{"compound": "a-SiO₂ with an OH site density of 4.1 sites/nm²", "system": "bis(ethylbenzene)molybdenum adsorbed on a full inhibitor layer of trimethoxy(propyl)silane (bound by Si(nPr)(OMe)3 + H* → SiC5H13O2* + CH4O; 2.8 per nm²), less one molecule per cell,, 1.45 nm² cell", "method": "transition-state theory on rev-vdW-DF2//r2SCAN+rVV10", "remark": "not checked against measurements; one patch of a glass that a learned potential made; the slab has a lower form; with estimated vibrations", "Arrhenius E_des for intact molecular desorption at 250 °C [eV]": 0.71, "log10(k_des/s⁻¹) for molecular desorption at 150 °C": 10.0, "log10(k_des/s⁻¹) for molecular desorption at 250 °C": 11.6, "log10(k_des/s⁻¹) for molecular desorption at 350 °C": 12.7}
{"compound": "bare Mo(110) slab", "system": "C atom (bonded to 2 H and 2 C, and to Mo of the surface) of intact adsorbed butanal, coverage 0.89 per nm²", "method": "r2SCAN+rVV10", "distance from C to its nearest bonded H neighbour [Å]": 1.09, "length of the longest carbon–hydrogen bond [Å]": 1.16, "minimum C–C bond length [Å]": 1.51, "upper end of the C–C bond-length range [Å]": 1.53, "adsorbate–substrate bond distance d(C–Mo) [Å]": 2.58, "vertical offset Δz from the highest non-H atom of the pre-adsorption surface [Å]": 2.6}
{"compound": "SiF4 adsorbed on fluorinated rutile TiO2(110), with 5.2 terminal F and 5.2 bridging F per nm²", "system": "coverage 0.87 per nm², intact", "method": "HSE06-D3//r2SCAN+rVV10", "remark": "not checked against measurements; depends on the slab's thickness; the surface is metastable, as it has a lower form", "adsorbate binding energy E_b (more negative = stronger binding) [eV]": -0.31}
{"compound": "dissociation of SiCl₂(NiPr₂)⁺ into SiCl₂⁺ and NiPr₂ in the gas phase", "method": "ωB97M-V//ωB97X-D3(BJ)", "remark": "not checked against measurements", "reaction energy for dissociation at 0 K [eV]": 5.38}
{"compound": "Cu_n (n = 6) on O-precovered W(110) (½ ML O in threefold hollows, 2×1 periodicity)", "system": "lowest form found, unreacted with the surface", "method": "RPBE", "remark": "the same calculation in r2SCAN+rVV10 missed its lab check; a larger cell may hold a lower, longer shape; rests on an intact structure that is metastable against reacting with the surface", "E_b/n relative to isolated adatoms (positive = attractive) [eV]": 0.05, "energy required to detach a single atom from the cluster onto the bare surface as an isolated adatom [eV]": 0.03, "E_f/atom, referenced to the bulk metal [eV]": 0.66, "E_bind per atom, free-atom reference (positive = stable) [eV]": 2.38, "splitting energy into 3-atom + 3-atom adsorbed clusters [eV]": -0.78}
{"compound": "cubic Y₂O₃", "space_group": "Ia3̄, cubic", "system": "Li_Y center, on the 8a site with 6 O neighbours at a mean 2.28 Å, with the pure elements as reservoirs", "method": "r2SCAN with HSE06 band edges", "remark": "not checked against measurements", "formation energy with the Fermi level at midgap [eV]": 6.52, "preferred defect charge q with the electron chemical potential at mid-gap [e]": -2}
{"compound": "amorphous InGaZnO_x (In/Ga/Zn molar ratio 5/1/6)", "system": "O atom (bonded to 1 In, 1 Ga and 2 Zn; 3.08 Å from the defect) at interstitial H (charge +1; as a hydroxyl; nearest metals Zn at 2.6 Å, Zn at 2.6 Å, In at 2.6 Å, Zn at 2.8 Å and Zn at 2.8 Å)", "method": "HSE06 on r2SCAN geometries", "remark": "such values missed their lab check; a learned potential made the glass; includes a lasting rearrangement of the glass", "nuclear quadrupole coupling constant C_Q of ¹⁷O [MHz]": -2.46}
{"compound": "reaction cyclo[C(CH3)CHC(CH3)OSiO]* → SiOC(CH3)(CHC(CH3)(O))* on Rh(111)", "method": "RPBE//rev-vdW-DF2", "energy barrier for the surface reaction from the adsorbed initial state [eV]": 1.22}
{"compound": "the first transition state in the aqueous cleavage of the Ga-O bond of Ga(OH)2(H2O)-OSn(OH)3 (a cluster model of an oxide of In, Ga, Zn or Sn, such as IGZO or ITO) by HF with H3O⁺", "system": "3 further explicit waters, etchant at 1 mol/L, its parts already together, a path on which the metal first binds the new group; at this point: Ga-F forms and H transfer", "method": "ωB97M-V/SMD//B3LYP-D4", "Ga(central)–O(leaving) Wiberg index": 0.52, "net atomic charge of the gallium centre from intrinsic atomic orbitals [e]": 1.42, "IAO-derived partial atomic charge on the O being displaced [e]": -0.82, "Wiberg index of the developing Ga···F bond": 0.11}
{"compound": "aqueous conversion of [Co(C6H5O2)(H2O)4]⁺ (octahedral, quartet, ligand bound by 1 phenolic O and 1 phenolic OH, protonated at coordinated phenolic O) to [Co(C6H5O2)(H2O)5]⁺ (octahedral, quartet, ligand bound by 1 phenolic O, protonated at phenolic O)", "system": "balanced by liquid water; ligand, in any protonation state: catecholate", "method": "LC-ωPBE-D3(BJ)/SMD//B3LYP-D4 with no outer waters", "remark": "not checked against measurements", "standard Gibbs free energy change at 25 °C [kJ mol⁻¹]": 8.1}
{"compound": "a free-standing (101) film of 8 cation layers cut from polar orthorhombic (Pca21) HfO2", "system": "polar axis c, with 1 × (NH2⁻ added on the positive face and H⁺ added on the negative face) per 36 Å² cell", "method": "r2SCAN+rVV10", "remark": "not checked against measurements", "relative change in interlayer spacing from the bulk value for cation layers 7 and 8 (layer 1 at the positive face of the polarisation) [%]": -11.0}
{"compound": "lone Mn atom on free-standing graphene with a triangular tetravacancy (central C and its three neighbours missing) singly H-terminated at its 6 rim sites", "method": "HSE06+rVV10 on r2SCAN+rVV10 geometries", "remark": "the same calculation in r2SCAN+rVV10 missed its lab check", "binding energy at the most stable site, relative to the free atom (positive = bound) [eV]": 0.96, "transition-state energy for penetration relative to the free atom [eV]": 0.48, "energy at the global minimum site vs. adatom on the pristine sheet [eV]": -0.92, "E_TS for penetration vs. adatom on the pristine sheet [eV]": 0.52}
{"compound": "transition state for inward diffusion of H at CoSi(100) with mixed Co/Si termination", "system": "the most weakly bound atom of an adsorbed layer of 10.3 H atoms/nm² (8 per cell), with the others left on the surface, between its most stable site on the surface and that up to 2.15 Å deep", "method": "rev-vdW-DF2", "max. host atom displacement (combined effect of all H in the cell) [Å]": 0.14, "lattice distortion energy of the host per cell, induced by all H atoms together [eV]": 0.42}
{"compound": "InGaZnO₄ (amorphous)", "system": "O atom (bonded to 2 In and 2 Zn; 3.42 Å from the defect) at interstitial H (charge -1; as H on metal; nearest metals Ga at 1.6 Å, Ga at 2.1 Å, Zn at 3.3 Å, In at 3.3 Å and Ga at 3.3 Å)", "method": "r2SCAN", "remark": "such values missed their lab check; a learned potential made the glass; usually not the lowest form at this charge", "nuclear quadrupole coupling constant C_Q of ¹⁷O [MHz]": -3.47, "η_Q": 0.73}
{"compound": "B2 NiAl", "space_group": "Pm3̄m, cubic", "method": "RPBE + Boltzmann transport", "remark": "the same calculation in r2SCAN missed its lab check", "EMFP at 295 K (ρλ product / phonon-limited resistivity) [nm]": 12.5, "current-weighted electron MFP at 295 K [nm]": 17.5}
{"compound": "(0001) surface of β-Si₃N₄ with 6.0 OH and 6.0 NH groups per square nanometre", "system": "bis(ethylcyclopentadienyl)ruthenium adsorbed on a full inhibitor layer of (dimethylamino)trimethylsilane (bound by SiMe3(NMe2) + H* → SiC3H9* + C2H7N; 2.0 per nm²), 1.50 nm² cell, gas at 10 Pa", "method": "transition-state theory on HSE06-D3(BJ)//r2SCAN+rVV10", "remark": "not checked against measurements; the slab has a lower form; with estimated vibrations", "log10(equilibrium coverage) of the molecularly adsorbed species at 250 °C, as a fraction of sites and with reactions neglected": -8.5}